DFT (PBEsol) predicts that PbCdSTe in R3m (remark: without LO-TO splitting) has a top zone-centre optical mode of 241 cm^-1.
PET-OMat-S (machine-learned potential) gives Bi3KZn4 in #123 (remark: without LO-TO splitting) a top zone-centre optical mode of 145 cm^-1.
PET-OMat-S (machine-learned potential) gives NiAgSn6 in R-3 (remark: without LO-TO splitting) a top zone-centre optical mode of 209 cm^-1.
SevenNet-l3i5 (machine-learned potential) predicts that RuPt2PdSi4 in Pm (remark: without LO-TO splitting) has a top zone-centre optical mode of 374 cm^-1.
r2SCAN meta-GGA gives Cd<sub>2</sub>AsCl in No. 160 (remark: without LO-TO splitting) a top zone-centre optical mode of 211 cm^-1.
PET-OMat-S (machine-learned potential) predicts that scandium titanium indium nitride (ScTi<sub>2</sub>InN) in No. 123 (remark: without LO-TO splitting) has a top zone-centre optical mode of 546 cm^-1.
DFT (PBEsol) gives the Ni-Cu-In compound Ni<sub>5</sub>CuIn<sub>2</sub> in No. 166 (remark: without LO-TO splitting) a top zone-centre optical mode of 240 cm^-1.
PET-OMat-S (machine-learned potential) gives SbP3N4 in Cm (remark: without LO-TO splitting) a top zone-centre optical mode of 1028 cm^-1.
MACE-MPA-0 (machine-learned potential) gives the Cu-Pb compound Cu<sub>7</sub>Pb in No. 139 (remark: without LO-TO splitting) a top zone-centre optical mode of 210 cm^-1.
MACE-MPA-0 (machine-learned potential) gives the Zr-Co-Sn compound Zr<sub>2</sub>Co<sub>2</sub>Sn in No. 127 (remark: without LO-TO splitting) a top zone-centre optical mode of 198 cm^-1.
DFT (PBEsol) gives the Mg-Nb-Cu compound MgNbCu<sub>2</sub> in No. 225 (remark: without LO-TO splitting) a top zone-centre optical mode of 300 cm^-1.
PET-OMat-S (machine-learned potential) gives rubidium scandium bismuth selenide (Rb<sub>2</sub>Sc<sub>2</sub>Bi<sub>2</sub>Se) in No. 139 (remark: without LO-TO splitting) a top zone-centre optical mode of 319 cm^-1.
DFT (PBEsol) gives the Sc-Ga-Zn compound Sc<sub>2</sub>GaZn in No. 225 (remark: without LO-TO splitting) a top zone-centre optical mode of 236 cm^-1.
DFT (PBEsol) gives BeHg<sub>2</sub>SSe<sub>2</sub> in No. 44 (remark: without LO-TO splitting) a top zone-centre optical mode of 474 cm^-1.
PET-OMat-S (machine-learned potential) predicts that Fe2Rh3Pt2 in C2/m (remark: not the ground state; without LO-TO splitting) has a top zone-centre optical mode of 217 cm^-1.
HSE06 hybrid DFT gives nickel nitride (Ni<sub>2</sub>N) in No. 60 (remark: without LO-TO splitting) a top zone-centre optical mode of 572 cm^-1.